crystal & symmetry & system & experimental value & theory & remark & calculated band gap E$_g$ [eV] \\
\hline
Nb$_2$Rh(1 0 1) surface & I4/mcm, tetragonal & film 4.0 angstroms in thickness & - & HISS & - & 0.0 \\
hafnium diantimonide (HfSb$_2$) & I4/mcm, tetragonal & - & - & sX-LDA & - & 0.0 \\
pyrite-type plumbic oxide & Pa-3, cubic & - & PbO2 (β, P42/mnm): optical gap 1.7 eV & SG4 & - & 0.0 \\
SrLa$_2$Ag & P4mm, tetragonal & - & - & v2-sregTM & - & 0.0 \\
Mg$_6$Pt$_5$Ag & - & slab cut parallel to the (001) plane, t$_{film}$ ≈ 14 Å, surface ∥ parent {101}_tet & - & r²SCAN & - & 0.0 \\
BeHg$_4$Se$_3$Te$_2$ & Imm2, orthorhombic & - & - & r²SCAN & - & 0.0 \\
KZrTe2 & R3m & (11-20) surface, 6.1 Å film & - & GGA-PBEsol & - & 0.0 \\
In$_2$TeSe & P-3m1, trigonal & 2D slab, 2-layer stack & - & GGA-PBEsol & - & 0.8 \\
Cu$_2$HgSiSSe$_3$ & Cm, monoclinic & - & - & HSE06 & - & 1.1 \\
Zr5Ru & C2/m & (100) surface, 5.1 Å film & - & optB88-vdW & - & 0.0 \\
CdCo2F6 & P-31m & (10-10) surface, 13.4 Å film & - & r²SCAN & doubtful: the cell isn't fully relaxed & 1.4 \\
Sc2CS & P63/mmc & (11-20) surface, 5.1 Å film & - & r²SCAN & - & 0.6 \\
Ca4N2ClI & R-3m & (11-20) surface, 7.4 Å film & - & HSE06 & - & 2.0 \\
HfTa$_5$Mn$_6$ & Cmmm, orthorhombic & - & - & GGA-PBEsol & - & 0.0 \\
AuCu$_2$InSn$_4$(10-10) surface & P-3m1, trigonal & film 11.3 angstroms in thickness & - & BEEF-vdW & - & 0.0 \\
Ba$_2$MgN$_6$Ge$_6$O$_6$ & R-3, rhombohedral & - & - & LDA & - & 2.4 \\